Calculated properties

With PBEsol+D3, we obtain for Ba2SOCl2 [C2] an electron effective mass of 1.00 m_e.
Calculations on C10H6Te2 [P-1] with r²SCAN+rVV10+SOC yield an electron effective mass of 1.88 m_e.
Calculations on Ge3Si3N8 [C2] (lattice parameters set to Sn3Si3N8 values) with GLLB-SC yield an electron effective mass of 0.25 m_e.
With r²SCAN+D3(BJ), we obtain for xenon (Xe) [Im-3m] an electron effective mass of 0.41 m_e.
Calculations on Ag2CdSiSe3Te [Cm] (at 1 GPa) with HSE06 hybrid DFT yield an electron effective mass of 0.13 m_e.
Calculations on Pb3GeSe4 [I4/mmm] with LAK yield an electron effective mass of 0.22 m_e.
With DFT (PBEsol), we obtain for Ca2CO4 [Pnma] (lattice parameters set to Ca2SiO4 values) an electron effective mass of 0.67 m_e.
With M06-SX, we obtain for CsCl-type strontium telluride [Pm-3m] an electron effective mass of 0.33 m_e.
With r²SCAN+rVV10, we obtain for YTaN2O [Pmc2_1] (remark: doubtful) an electron effective mass of 1.06 m_e.
Calculations on C12H16CdN2O8 [C2/m] (at 1.5 GPa) with rVV10 yield an electron effective mass of 1.83 m_e.
With PBEsol+D3(BJ), we obtain for GeTe2 [P41212] an electron effective mass of 0.55 m_e.
Calculations on MgAl2O4 spinel [Fd-3m] (-1.5% biaxial strain in the (110) plane) with DFT (PBEsol) yield an electron effective mass of 0.38 m_e.
Calculations on lead scandium bismuth oxide (Pb2ScBiO6) [R-3] (uniaxially strained by +1.5% along [0001]) with r2SCAN meta-GGA yield an electron effective mass of 0.56 m_e.
With DFT (PBEsol), we obtain for Pb3Zn2S5 [I4/mmm] an electron effective mass of 0.19 m_e.
Calculations on RbLiTeBr4Cl2 [C2] (lattice parameters set to CsLiTeBr4Cl2 values) with DFT-LDA yield an electron effective mass of 1.57 m_e.
Calculations on ilmenite-type zinc metatitanate [R-3] (+3% (0001) biaxial strain) with DFT (PBEsol) (remark: doubtful) yield an electron effective mass of 3.09 m_e.
With HSE06 hybrid DFT, we obtain for Ag2CaSiSSe3 [Cm] an electron effective mass of 0.21 m_e.
With mBJ, we obtain for Mg2Cd3S3Se2 [Imm2] an electron effective mass of 0.26 m_e.
Calculations on LaLuCl2Br4 [C2] with r2SCAN meta-GGA (remark: doubtful) yield an electron effective mass of 5.02 m_e.
Calculations on Rb4CuAu3O8 [Cm] (at 2 GPa) with r2SCAN meta-GGA yield an electron effective mass of 2.29 m_e.
Calculations on 8H-SiC [P63mc] with GFN1-xTB (tight binding) yield an electron effective mass of 0.54 m_e. As measured, SiC (phase not stated) has an electron mass of 0.6 m_e.
Calculations on In5Br4I [C2/m] with WC (remark: doubtful) yield an electron effective mass of 0.23 m_e.
With r2SCAN meta-GGA, we obtain for Cs2CAs2 [I4/mmm] (remark: doubtful) an electron effective mass of 0.96 m_e.
With r2SCAN meta-GGA, we obtain for Mg5ZnSTe5 [P3m1] an electron effective mass of 0.20 m_e.